Simulation summary

[r²SCAN] LaIn3(110) surface in Pm-3m: surface formation energy = 0.9 J m-2
[HSE06 level and multiphonon plus radiative capture, with detailed balance] impurity atom of calcium in the GaN lattice: DLTS peak temp. = 321 K
[r²SCAN] ScRuSi in Pnma: net magnetization = 0.0 μ_B/atom
[r2SCAN+rVV10] layered antiperovskite Na4OI2: net magnetization = 0.0 μ_B/atom
[r²SCAN] Pr2ThCo4I in P-6m2: ρ = 7.95 g cm⁻³, E_compound − E_competing phases = 26 meV/atom, N(E_F) = 0.66 per eV per atom
[r2SCAN with spin-orbit coupling] Be4GaAsTe4 in Imm2: ΔE_valley (VBM, r2SCAN) = 0.000 meV
[HSE (25% exact exchange, 33% in cubic BN) defect energies in mass action] BAs grown at 900 °C (anion share 1) with Be at a doping level of 10^18.75 cm⁻³ (remark: in holes, at the solubility limit): log10 of the maximum achievable doping in cm⁻³ = 18.97
[r²SCAN] Rb2Pb2O3 in I213: calculated electronic band gap = 2.1 eV